Calculated properties

DFT-PBEsol gives Y2NiCuC2 [I4/mmm, no. 139] a volume of 15.2 Å³/atom.